DFT results

crystal; space group; system; method; remark; result
β-Si3N4(0001) with surface densities of 6.0 nm⁻² for NH2 and 6.0 nm⁻² for NH; -; band of the rock of NH2 bonded to Si (4 modes per cell) at the reacting site after the step Mo(CO)6 → Mo(CO)5* + CO, 1.5 nm² supercell; r2SCAN+rVV10; "such values missed their lab check in r2SCAN+rVV10; the product may have lower forms"; "intensity-weighted centroid of the harmonic frequencies 870 cm⁻¹; harmonic wavenumber after deuteration (H → D) 711 cm⁻¹"
wurtzite GaN; P6_3mc; (B_Ga–Ca_Ga) defect complex, charge -1, Cs symmetry, local vibrational mode: the 3rd highest of 8 found about its light atoms, mostly of atoms other than the defect's B; r²SCAN; the structure may be metastable in r2SCAN; "harmonic frequency ω 816 cm⁻¹; harmonic vibrational frequency with the defect's ¹¹B replaced by ¹⁰B 818 cm⁻¹"
Ru(0001) with no preadsorbed species; -; "band of the rock of CH3 bonded to N (mixed with the antisymmetric N-C stretch of CH3 bonded to N; the 3rd highest in wavenumber of 4 such; one mode per cell) at the reacting site after the step Ta(NMe2)5 → Ta(NMe2)4* + NMe2*, 1.0 nm² supercell"; rev-vdW-DF2; "such values missed their lab check in r2SCAN+rVV10; the product may have lower forms"; harmonic frequency ω 1007 cm⁻¹
α-cristobalite SiO2(101) with 4.9 single silanols per nm²; -; gain peak (mostly the scissor of NH2 bonded to Hf) in the infrared difference spectrum (after less before, reacting groups only, field normal to the surface, 20 cm-1 line width) of the step O-HfBr3* + NH3 → O-HfBr2(NH2)* + HBr (earlier: HfBr4 binds at O-H and loses Br as HBr), 1.6 nm² cell; r2SCAN+rVV10; "such values missed their lab check in r2SCAN+rVV10; the product may have lower forms"; harmonic frequency ω 1534 cm⁻¹
2H-MoS2; P6_3/mmc; (C_S–Re_Mo) defect complex, 2H polytype, at the measured lattice, charge -1, Cs symmetry, local vibrational mode: the highest of 3, mainly a stretch of Re-C; RPBE; -; harmonic frequency ω 620 cm⁻¹
otherwise H-covered Ge(001)-2×1; -; band of the symmetric B-H stretch of BH2 bonded to two Ge (one mode per cell) at the reacting site after the step B2H6(g) → BH3* + BH3(g) (at the two atoms of one dimer (bare Ge and bare Ge)), 2.6 nm² cell; rev-vdW-DF2; the product may have lower forms; harmonic frequency ω 2464 cm⁻¹
zinc-blende GaP; F-43m; O on P's site next to interstitial H, charge +2, Cs symmetry, local vibrational mode: the 3rd highest of 4, a bend or wag of H across its bond to O; HSE06 at r2SCAN's lattice; -; ω_harm (64-site cell, 1 k-point) 604 cm⁻¹
bare p(2x2) Si(100) slab with buckled Si–Si dimers; -; "band of the antisymmetric N-C stretch of CH3 bonded to N (the highest in wavenumber of 3 such; one mode per cell) at the reacting site after the step HfCp(NMe2)3 → Hf(C5H5)(NMe2)2* + NMe2*, 1.2 nm² supercell"; r2SCAN+rVV10; the product may have lower forms; "harmonic frequency ω 1180 cm⁻¹; harmonic wavenumber after deuteration (H → D) 1172 cm⁻¹"
HfO2; Pca2_1; (C_O–Si_Hf) defect complex, charge -2, at a 4-fold site of O, C1 symmetry, local vibrational mode: the highest of 2, mainly a stretch of Si-C; r²SCAN; its lab check passed, but had no case like this; "harmonic frequency ω 854 cm⁻¹; ω_harm (defect ²⁸Si → ³⁰Si) 851 cm⁻¹; harmonic vibrational wavenumber after ¹²C → ¹³C isotopic substitution of the defect's C 831 cm⁻¹"
rhombohedral LaAlO3; R-3c; (N_O–Sr_La) defect complex, charge +2, C1 symmetry, local vibrational mode: the highest of 3 found about its light atoms; r²SCAN; its lab check passed, but had no case like this; "harmonic frequency ω 917 cm⁻¹; harmonic vibrational frequency with the defect's ¹⁴N replaced by ¹⁵N 906 cm⁻¹"
wurtzite AlN; P6_3mc; (Be_Al–C_N) defect complex, charge +4, C1 symmetry, local vibrational mode: the 2nd highest of 3, shared by the defect's Be and C; RPBE at r2SCAN's lattice; -; ω_harm (72-site cell, 1 k-point) 1052 cm⁻¹
OH-terminated amorphous InGaZnO4 (6.9 OH nm⁻²); -; "band of the Ga-O stretch of OH bonded to Ga (the lower in wavenumber of 2 such; one mode per cell) at the reacting site after the step O-H* + AlMe3 → O-AlMe2* + CH4, 1.2 nm² supercell"; GGA-PBEsol; "such values missed their lab check in r2SCAN+rVV10; one small patch, and a learned potential made the glass; the product may have lower forms"; harmonic frequency ω 592 cm⁻¹
Mo(110) with no preadsorbed species; -; "band of the skeletal bend at N bonded to two C and two Mo (mixed with the rock of CH3 bonded to N; the higher in wavenumber of 2 such; one mode per cell) at the reacting site after the step SiMe3(NMe2) → SiMe3* + NMe2*, 1.1 nm² supercell"; GGA-PBEsol; "such values missed their lab check in r2SCAN+rVV10; the product may have lower forms"; harmonic frequency ω 496 cm⁻¹
wurtzite BeO; P63mc; vacancy of O next to interstitial H, charge -1, Cs symmetry, local vibrational mode: the highest of 3; HSE06 at r2SCAN's lattice; -; harmonic frequency ω 2379 cm⁻¹
ZB InP; -; (Be_In–P_In) defect complex, charge 0, Cs symmetry, local vibrational mode: the highest of 13 found about its light atoms; r²SCAN; further local modes may be missing; "harmonic frequency ω 476 cm⁻¹; ω_harm (64-site cell, 1 k-point) 472 cm⁻¹"
α-Al2O3; -; (N_O–Si_Al) defect complex, charge -2, C1 symmetry, local vibrational mode: the only one, shared by the defect's N and Si; PBEsol at r2SCAN's lattice; its lab check passed, but had no case like this; harmonic frequency ω 974 cm⁻¹